formula, space group, method, result
CaCu(CO3)2, P-1, r2SCAN, effective mass of electrons at an angle of 3° to the crystallographic a axis 7.7 mₑ
Zr5NbFe4, "P4/mmm, No. 123", r2SCAN, plasma energy ħω_p 3.30 eV; root-mean-square Fermi velocity 3.29 ×10⁵ m/s; ρλ 16.8 ×10⁻¹⁶ Ω m²; minimum unscreened plasma frequency 1.56 eV; Drude plasma energy (maximum over directions) 3.89 eV; ρλ along the most favorable axis 12.3 ×10⁻¹⁶ Ω m²